silicon (100) surface, 2×1 dimer reconstruction, with one hydrogen atom on each dimer atom, reaction Mo(NtBu)2(NMe2)2 → MoC12H30N4(H)* (in which the surface's Si-H bond parts, with what it took from the surface in brackets; Mo(NtBu)2(NMe2)2 = bis(tert-butylimido)bis(dimethylamido)molybdenum), 2.36 nm² cell, gas at 10 Pa / transition-state theory on r²SCAN+rVV10 (remark: this method missed its lab check on sticking probabilities; from a constrained structure, not a true saddle; other bonds change too; the product can fall back, so it assumes a further step that takes 1 s; with estimated vibrations) / common logarithm of the net per-site reaction rate in s⁻¹ at 150 °C, competition from other reactions ignored -10.9 / common logarithm of the net per-site reaction rate in s⁻¹ at 250 °C, competition from other reactions ignored -11.8 / common logarithm of the net per-site reaction rate in s⁻¹ at 350 °C, competition from other reactions ignored -12.3 / common logarithm of the net per-site reaction rate in s⁻¹ at 450 °C, competition from other reactions ignored -12.7
clean NiSi(010) (Pnma setting, b the shortest axis), reaction Ru(tmm)(CO)3 → Ru(tmm)(CO)2* + CO* (Ru(tmm)(CO)3 = tricarbonyl(trimethylenemethane)ruthenium) at a full inhibitor layer of butanethiol (bound by BuSH → C4H9S* + H*; 4.4 per nm²), less one molecule per cell,, 1.13 nm² cell, gas at 10 Pa / transition-state theory on r²SCAN+rVV10 (remark: not checked against measurements; the product can fall back, so it assumes a further step that takes 1 s; the reference layer relaxed to a lower form; the slab has a lower form; with estimated vibrations) / common logarithm of the net per-site reaction rate in s⁻¹ at 150 °C, competition from other reactions ignored -25.3 / common logarithm of the net per-site reaction rate in s⁻¹ at 250 °C, competition from other reactions ignored -21.0 / common logarithm of the net per-site reaction rate in s⁻¹ at 350 °C, competition from other reactions ignored -19.0
bare W(110), reaction [C4H9S]* + AlCl3 → Cl* + [C4H9S]AlCl2* at a full inhibitor layer of butanethiol (bound by BuSH → C4H9S* + ½ H2; 6.1 per nm²), less one molecule per cell,, 1.48 nm² cell, gas at 10 Pa / transition-state theory on r²SCAN+rVV10 (remark: not checked against measurements; from a constrained structure, not a true saddle; other bonds change too; the reference layer relaxed to a lower form; the top may be a constrained point on the way into the layer; with estimated vibrations) / common logarithm of the net per-site reaction rate in s⁻¹ at 150 °C, competition from other reactions ignored -1.0 / common logarithm of the net per-site reaction rate in s⁻¹ at 250 °C, competition from other reactions ignored -0.8 / common logarithm of the net per-site reaction rate in s⁻¹ at 350 °C, competition from other reactions ignored -0.9
pristine Cu(111), reaction Ru(chd)(CO)3 → Ru(chd)(CO)2* + CO* (Ru(chd)(CO)3 = tricarbonyl(1,3-cyclohexadiene)ruthenium) at a full inhibitor layer of acetylacetone (enol) (bound by Hacac → C5H7O2* + ½ H2; 2.7 per nm²), less one molecule per cell,, 1.48 nm² cell, gas at 10 Pa / transition-state theory on rev-vdW-DF2//r²SCAN+rVV10 (remark: not checked against measurements; the inhibitors move aside, over an unknown barrier; the product can fall back, so it assumes a further step that takes 1 s; with estimated vibrations) / common logarithm of the net per-site reaction rate in s⁻¹ at 150 °C, competition from other reactions ignored -2.3 / common logarithm of the net per-site reaction rate in s⁻¹ at 250 °C, competition from other reactions ignored -4.6 / common logarithm of the net per-site reaction rate in s⁻¹ at 350 °C, competition from other reactions ignored -6.1
bare NiAl(110), reaction [C6H6N]* + Ru(EtCp)2 → EtCp* + [C6H6N]Ru(EtCp) (Ru(EtCp)2 = bis(ethylcyclopentadienyl)ruthenium) at a full inhibitor layer of aniline (bound by aniline → C6H6N* + ½ H2; 4.3 per nm²), less one molecule per cell,, 0.92 nm² cell, gas at 10 Pa / transition-state theory on r²SCAN+rVV10 (remark: not checked against measurements; a higher saddle may lie on the way; a lower path may exist; crowded by its periodic images; from a constrained structure, not a true saddle; with estimated vibrations) / common logarithm of the net per-site reaction rate in s⁻¹ at 150 °C, competition from other reactions ignored -39.5 / common logarithm of the net per-site reaction rate in s⁻¹ at 250 °C, competition from other reactions ignored -32.1 / common logarithm of the net per-site reaction rate in s⁻¹ at 350 °C, competition from other reactions ignored -27.0
pristine Ru(0001), reaction Ru(tmm)(CO)3 → C7H5O3Ru* + H* (by C-H scission; Ru(tmm)(CO)3 = tricarbonyl(trimethylenemethane)ruthenium) at a full inhibitor layer of 1-hexene (bound by BuCHCH2 → C6H11* + ½ H2; 4.4 per nm²), 1.57 nm² cell, gas at 10 Pa / transition-state theory on r²SCAN+rVV10 (remark: not checked against measurements; an unconfirmed saddle; assumes that the H is carried off; the inhibitors move aside, over an unknown barrier; with estimated vibrations) / common logarithm of the net per-site reaction rate in s⁻¹ at 150 °C, competition from other reactions ignored -19.4 / common logarithm of the net per-site reaction rate in s⁻¹ at 250 °C, competition from other reactions ignored -15.9 / common logarithm of the net per-site reaction rate in s⁻¹ at 350 °C, competition from other reactions ignored -13.5
a-HfO2 with a surface OH coverage of 6.7 per nm², reaction Hf(NMe2)4 → HfC8H24N4(H)* (in which the surface's O-H bond parts, with what it took from the surface in brackets; Hf(NMe2)4 = tetrakis(dimethylamido)hafnium) at a full inhibitor layer of benzoic acid (bound by PhCOOH + OH* → C7H5O2* + H2O; 5.0 per nm²), less one molecule per cell,, 1.19 nm² cell, gas at 10 Pa / transition-state theory on HSE06-D3(BJ)//r²SCAN+rVV10 (remark: not checked against measurements; from a constrained structure, not a true saddle; one patch of a glass that a learned potential made; the product can fall back, so it assumes a further step that takes 1 s; with estimated vibrations) / common logarithm of the net per-site reaction rate in s⁻¹ at 150 °C, competition from other reactions ignored -20.8 / common logarithm of the net per-site reaction rate in s⁻¹ at 250 °C, competition from other reactions ignored -20.8 / common logarithm of the net per-site reaction rate in s⁻¹ at 350 °C, competition from other reactions ignored -20.8
a-SiO2 with a surface OH coverage of 4.1 per nm², reaction O-H* + Ta(NtBu)(NMe2)3 → O-Ta(NtBu)(NMe2)2* + HNMe2 (Ta(NtBu)(NMe2)3 = (tert-butylimido)tris(dimethylamido)tantalum) at a full inhibitor layer of (dimethylamino)trimethylsilane (bound by SiMe3(NMe2) + H* → SiC3H9* + C2H7N; 2.8 per nm²), less one molecule per cell,, 1.45 nm² cell, gas at 10 Pa / transition-state theory on r²SCAN+rVV10 (remark: not checked against measurements; includes a rearrangement of the surface; one patch of a glass that a learned potential made; the slab has a lower form; with estimated vibrations) / common logarithm of the net per-site reaction rate in s⁻¹ at 150 °C, competition from other reactions ignored 4.1 / common logarithm of the net per-site reaction rate in s⁻¹ at 250 °C, competition from other reactions ignored 3.4 / common logarithm of the net per-site reaction rate in s⁻¹ at 350 °C, competition from other reactions ignored 2.3
bare TiN(100), reaction [C8H17O3P]H* + MoO2Cl2 → [C8H17O3P]MoOCl2(OH)* at a full inhibitor layer of octylphosphonic acid (bound by OctPO3H2 → PC8H18O3* + ½ H2; 5.0 per nm²), 1.78 nm² cell, gas at 10 Pa / transition-state theory on r²SCAN+rVV10 (remark: not checked against measurements; from a constrained structure, not a true saddle; the product can fall back, so it assumes a further step that takes 1 s; the top may be a constrained point on the way into the layer; the top may be too high; with estimated vibrations) / common logarithm of the net per-site reaction rate in s⁻¹ at 250 °C, competition from other reactions ignored 1.7 / common logarithm of the net per-site reaction rate in s⁻¹ at 400 °C, competition from other reactions ignored 0.5 / common logarithm of the net per-site reaction rate in s⁻¹ at 550 °C, competition from other reactions ignored -2.0
Si0.5Ge0.5(100)-(2×1), with one H on each dimer atom, reaction Ge-H* + GeCl4 → Ge-Cl* + GeHCl3, 1.22 nm² cell, gas at 10 Pa / transition-state theory on rev-vdW-DF2//r²SCAN+rVV10 (remark: this method missed its lab check on sticking probabilities; a lower path may exist; one random arrangement of the alloy) / common logarithm of the net per-site reaction rate in s⁻¹ at 150 °C, competition from other reactions ignored -8.0 / common logarithm of the net per-site reaction rate in s⁻¹ at 250 °C, competition from other reactions ignored -6.4 / common logarithm of the net per-site reaction rate in s⁻¹ at 350 °C, competition from other reactions ignored -5.2 / common logarithm of the net per-site reaction rate in s⁻¹ at 450 °C, competition from other reactions ignored -4.4
bare Mo(110), reaction [C6H5N]H* + Al(iBu)3 → [C6H5N]Al(iBu)2* + isobutane (Al(iBu)3 = triisobutylaluminium) at a full inhibitor layer of aniline (bound by aniline → C6H6N* + ½ H2; 2.6 per nm²), 1.54 nm² cell, gas at 10 Pa / transition-state theory on rev-vdW-DF2//r²SCAN+rVV10 (remark: not checked against measurements; with estimated vibrations) / common logarithm of the net per-site reaction rate in s⁻¹ at 150 °C, competition from other reactions ignored -3.7 / common logarithm of the net per-site reaction rate in s⁻¹ at 250 °C, competition from other reactions ignored -3.7 / common logarithm of the net per-site reaction rate in s⁻¹ at 350 °C, competition from other reactions ignored -3.7
amorphous RuO2 film on Ru(0001) bearing 3.8 OH/nm² (model of the native oxide on Ru), reaction Ru(tmm)(CO)3 → Ru(tmm)(CO)2* + CO (Ru(tmm)(CO)3 = tricarbonyl(trimethylenemethane)ruthenium) at a full inhibitor layer of acetylacetone (enol) (bound by Hacac + OH* → C5H7O2* + H2O; 2.5 per nm²), 1.57 nm² cell, gas at 10 Pa / transition-state theory on r²SCAN+rVV10 (remark: not checked against measurements; from a constrained structure, not a true saddle; its electronic state is in doubt; one patch of a glass that a learned potential made; the constraint may raise the top; the true top may be higher; with estimated vibrations) / common logarithm of the net per-site reaction rate in s⁻¹ at 150 °C, competition from other reactions ignored -7.1 / common logarithm of the net per-site reaction rate in s⁻¹ at 250 °C, competition from other reactions ignored -5.9 / common logarithm of the net per-site reaction rate in s⁻¹ at 350 °C, competition from other reactions ignored -5.1